MgSn3C4N8 (space group R-3m)
functional: BEEF-vdW
elastic modulus C13: 49.26 GPa
elastic modulus C33: 170.1 GPa
elastic modulus C44: 18.26 GPa
isotropic Poisson ratio (VRH): 0.331
longitudinal sound speed in the polycrystalline material: 5.099 km s⁻¹
S-wave velocity of the polycrystalline material: 2.562 km s⁻¹

tetragonal PbFe7 (space group #139)
functional: PBEsol
elastic modulus C13: 156.9 GPa
elastic modulus C33: 210.3 GPa
elastic modulus C44: 110.7 GPa
maximum site-projected spin moment: 2.525 μ_B
isotropic Poisson ratio (VRH): 0.324
longitudinal sound speed in the polycrystalline material: 5.159 km s⁻¹

Ba5P2OSe (space group P4/mmm)
functional: r2SCAN
elastic modulus C13: 21.14 GPa
elastic modulus C33: 77.72 GPa
elastic modulus C44: 19.59 GPa
isotropic Poisson ratio (VRH): 0.260
longitudinal sound speed in the polycrystalline material: 3.961 km s⁻¹
S-wave velocity of the polycrystalline material: 2.258 km s⁻¹

tetragonal K2Mg2SbBi (space group #99)
functional: r2SCAN
elastic modulus C13: 13.45 GPa
elastic modulus C33: 36.54 GPa
elastic modulus C44: 11.26 GPa
isotropic Poisson ratio (VRH): 0.236
longitudinal sound speed in the polycrystalline material: 3.386 km s⁻¹
S-wave velocity of the polycrystalline material: 1.991 km s⁻¹

tetragonal Pt6Ni2Co3Rh (space group #139)
functional: PBEsol
elastic modulus C13: 190.6 GPa
elastic modulus C33: 349.6 GPa
elastic modulus C44: 143.1 GPa
maximum site-projected spin moment: 1.887 μ_B
isotropic Poisson ratio (VRH): 0.299
longitudinal sound speed in the polycrystalline material: 5.027 km s⁻¹

trigonal Na2AgCl3 (space group #164)
functional: HSE06
elastic modulus C13: 22.45 GPa
elastic modulus C33: 44.03 GPa
elastic modulus C44: 10.39 GPa
isotropic Poisson ratio (VRH): 0.335
longitudinal sound speed in the polycrystalline material: 3.728 km s⁻¹
S-wave velocity of the polycrystalline material: 1.858 km s⁻¹

hexagonal AgScO2 (space group #194)
functional: PBEsol
elastic modulus C13: 90.96 GPa
elastic modulus C33: 355.0 GPa
elastic modulus C44: 13.01 GPa
isotropic Poisson ratio (VRH): 0.367

tetragonal Al2NiRu (space group #123)
functional: HSE06
elastic modulus C13: 107.6 GPa
elastic modulus C33: 362.1 GPa
elastic modulus C44: 110.5 GPa
isotropic Poisson ratio (VRH): 0.249
longitudinal sound speed in the polycrystalline material: 7.008 km s⁻¹
S-wave velocity of the polycrystalline material: 4.054 km s⁻¹

hexagonal RuMoGe (space group #187)
functional: PBEsol
elastic modulus C13: 94.92 GPa
elastic modulus C33: 488.1 GPa
elastic modulus C44: 76.17 GPa
isotropic Poisson ratio (VRH): 0.324
longitudinal sound speed in the polycrystalline material: 6.114 km s⁻¹
S-wave velocity of the polycrystalline material: 3.117 km s⁻¹

tetragonal CdLaCa (space group #107)
functional: vdW-DF-cx
elastic modulus C13: 32.19 GPa
elastic modulus C33: 48.00 GPa
elastic modulus C44: 29.71 GPa
isotropic Poisson ratio (VRH): 0.269
longitudinal sound speed in the polycrystalline material: 3.433 km s⁻¹
S-wave velocity of the polycrystalline material: 1.929 km s⁻¹

tetragonal Al2PtFe (space group #123)
functional: HSE06
elastic modulus C13: 131.8 GPa
elastic modulus C33: 381.8 GPa
elastic modulus C44: 127.3 GPa
isotropic Poisson ratio (VRH): 0.283
longitudinal sound speed in the polycrystalline material: 5.880 km s⁻¹
S-wave velocity of the polycrystalline material: 3.235 km s⁻¹

TaMnPt6 (space group P4/mmm)
functional: rVV10
elastic modulus C13: 180.2 GPa
elastic modulus C33: 317.2 GPa
elastic modulus C44: 125.1 GPa
maximum site-projected spin moment: 4.099 μ_B
orbital moment of the most magnetic element: 0.035 μ_B
isotropic Poisson ratio (VRH): 0.314

AuBGeS4 (space group I-4)
functional: PBEsol
elastic modulus C13: 58.07 GPa
elastic modulus C33: 93.13 GPa
elastic modulus C44: 24.33 GPa
isotropic Poisson ratio (VRH): 0.339
longitudinal sound speed in the polycrystalline material: 4.275 km s⁻¹
S-wave velocity of the polycrystalline material: 2.112 km s⁻¹

Ta2FeCu (space group P4/mmm), on the lattice of Hf2FeCu
functional: PBEsol
elastic modulus C13: 129.4 GPa
elastic modulus C33: 154.1 GPa
elastic modulus C44: 34.23 GPa
maximum site-projected spin moment: 1.294 μ_B
isotropic Poisson ratio (VRH): 0.396
longitudinal sound speed in the polycrystalline material: 3.787 km s⁻¹

rhombohedral BiSbSeTe2 (space group #160)
functional: r²SCAN+D3(BJ)
elastic modulus C13: 19.21 GPa
elastic modulus C33: 34.70 GPa
elastic modulus C44: 20.08 GPa
isotropic Poisson ratio (VRH): 0.238

HfPdAu (space group I4mm)
functional: r2SCAN
elastic modulus C13: 125.2 GPa
elastic modulus C33: 309.9 GPa
elastic modulus C44: 70.87 GPa
isotropic Poisson ratio (VRH): 0.335